Computed values

amorphous Al2O3 with 7.2 F per nm², surface Al atom (bonded to 2 F and O, and to F of the adsorbate; 0.2 Å below the adsorbate-free surface's top heavy atom) beside intact adsorbed BF3, coverage 0.90 per nm² by HSE06 ΔSCF on r2SCAN+rVV10 geometries (remark: its lab check passed, but had no case like this; one small patch, and a learned potential made the glass; the surface is metastable, as it has a lower form; a bond of the surface opens) -> aluminum 2p3/2 core-electron binding energy shift (ΔCEBE) from the same level in the substrate 0.15 eV
clean RuAl(110) surface, surface Al atom (bonded to 6 Ru and 4 Al, and to Si of the adsorbate; 0.1 Å above the adsorbate-free surface's top heavy atom) beside intact adsorbed SiI4, adsorbed at a surface density of 1.00 × 10¹⁴ per cm² by RPBE ΔSCF on r2SCAN+rVV10 geometries (remark: its lab check passed, but had no case like this; at best metastable, as a reacted form is lower) -> aluminum 2p3/2 core-electron binding energy shift (ΔCEBE) from the same level in the substrate 0.29 eV
AlN(0001), with NH2 on three in four of the top Al atoms and NH3 on the rest, surface Al atom (bonded to 3 N, and to Cl of the adsorbate; 2.0 Å below the adsorbate-free surface's top heavy atom) beside reacted SiCl4 (split into Cl3H2NSi (with NH2 from the slab, with no bond to the surface) and Cl (on Al)), coverage 1.00 per nm² by r2SCAN ΔSCF on r2SCAN+rVV10 geometries (remark: its lab check passed, but had no case like this; the slab has an unscreened polarization field; the slab's own field lowers the top's lines by roughly 0.55 eV against the substrate's; other products may be lower) -> aluminum 2p3/2 core-electron binding energy shift (ΔCEBE) from the same level in the substrate 0.12 eV, initial-state part of BE(Al 2p3/2) − BE(substrate Al 2p3/2) 0.08 eV
bare NiAl(110), surface Al atom (bonded to 6 Ni and 2 Al, and to F and N of the adsorbate; 0.3 Å above the adsorbate-free surface's top heavy atom) beside reacted NF3 (split into N (on Al and Ni) and 3 × F (on Al)), coverage 1.08 per nm² by r2SCAN ΔSCF on r2SCAN+rVV10 geometries (remark: its lab check passed, but had no case like this; other products may be lower) -> aluminum 2p3/2 core-electron binding energy shift (ΔCEBE) from the same level in the substrate 0.72 eV, initial-state part of BE(Al 2p3/2) − BE(substrate Al 2p3/2) 0.32 eV, ΔBE_final(Al 2p3/2) vs. substrate peak 0.40 eV
Si(100)-(2×1), with one OH and one H on each dimer, and every OH on the same side of the row, Al atom (bonded to O and 2 C, and to O of the surface) of intact adsorbed AlMe2(OiPr), coverage 0.85 per nm² by HSE06 ΔSCF on r2SCAN+rVV10 geometries (remark: not checked against measurements) -> Al 2p3/2 CLS (ref. Al bonded to O and 2 C in gas-phase DMAI) -2.10 eV